First-principles data

LaPd3Pt2 [P6/mmm] by PBE → D(E) averaged from about 0.4 eV below to about 0.4 eV above E_F 0.720 states/eV per atom
H-phase Ti₂AlN, N-site O (ON), 1 out of 8 by PBE → D(E) averaged from about 0.4 eV below to about 0.4 eV above E_F 0.446 states/eV per atom
orthorhombic nickel germanide [Pnma, #62], (010) facet, t_film = 5.1 Å by PW91 → D(E) averaged from about 0.4 eV below to about 0.4 eV above E_F 0.542 states/eV per atom
intermetallic Li₂Ca [Fd3̄m, #227], neutral Ca vacancy (VCa), simulation box of 24 atoms by PBEsol → D(E) averaged from about 0.4 eV below to about 0.4 eV above E_F 0.720 states/eV per atom
In₄NSb₃ [P4̄m2, #115] by PBEsol → D(E) averaged from about 0.4 eV below to about 0.4 eV above E_F 0.218 states/eV per atom
intermetallic Nb₃Ir [Pm3̄n, #223], neutral Nb vacancy (VNb), simulation box of 32 atoms by r2SCAN → D(E) averaged from about 0.4 eV below to about 0.4 eV above E_F 0.711 states/eV per atom
cobalt nickel silicide (CoNi₃Si₈) [Pmmm, #47] by SCAN → D(E) averaged from about 0.4 eV below to about 0.4 eV above E_F 0.165 states/eV per atom
orthorhombic platinum silicide [Pnma, #62] by AM05 → D(E) averaged from about 0.4 eV below to about 0.4 eV above E_F 0.251 states/eV per atom